Computed values

r2SCAN predicts that Co2PtSi2 (100) in No. 127 (16.5 Å thick film) has a calculated energy band gap of 0.00 eV.